DFT results

Q: What does r2SCAN give for the (11-22) surface of Zr<sub>6</sub>BeB<sub>11</sub> (#189)?
A: The specific surface energy is 2.96 J/m².

Q: What does PBEsol give for SrPb4Se5 (I4/m) (temperature: 300)?
A: The lattice thermal conductivity along the most conductive direction at 300 K from the Boltzmann transport equation with PBEsol is 1.76 W m⁻¹ K⁻¹, the PBEsol-BTE mean phonon thermal conductivity at 300 K neglecting phonon-isotope scattering is 1.50 W m⁻¹ K⁻¹, the relative contribution of four-phonon processes to the scattering of heat-carrying modes at 300 K, from the Boltzmann transport equation with the PBEsol functional is 11.0 %, the MFP above which phonons contribute half of κ<sub>L</sub> at 300 K from the Boltzmann transport equation with PBEsol is 21.2 nm, the lattice thermal conductivity along the a axis at 300 K from the Boltzmann transport equation with the PBEsol functional is 1.37 W m⁻¹ K⁻¹ and the κ<sub>ph</sub>,b (300 K, PBEsol BTE) is 1.37 W m⁻¹ K⁻¹.

Task: estimate the G0W0@r²SCAN (with r²SCAN's spin-orbit coupling added) result for Cs<sub>2</sub>SnBrCl<sub>5</sub> (#107).
Answer: calculated minimum direct band gap (G0W0+SOC) 4.97 eV and calculated direct QP gap minus fundamental QP gap (G_0W_0, SOC included) 0.00 eV

Task: estimate the Boltzmann equation in PET-MAD, on a structure that the potential relaxed and DFT didn't result for Au4SnS6 (C2/m) (temperature: 300).
Answer: mean lattice thermal conductivity κ<sub>L</sub> at 300 K (BTE, machine learning potential) 4.70 W m⁻¹ K⁻¹, phonon thermal conductivity in the direction of highest conductivity at 300 K from Boltzmann transport calculations with an ML potential 7.27 W m⁻¹ K⁻¹, min. principal κ<sub>L</sub> (300 K, BTE, MLIP) 1.69 W m⁻¹ K⁻¹, lattice thermal conductivity anisotropy ratio κ<sub>max</sub>/κ<sub>min</sub> at 300 K (BTE, machine-learned potential) 4.31, average isotopically pure lattice thermal conductivity at 300 K (BTE, machine-learning potential) 4.73 W m⁻¹ K⁻¹ and mean relative phonon linewidth at 300 K (BTE, machine-learning potential) 1.20 %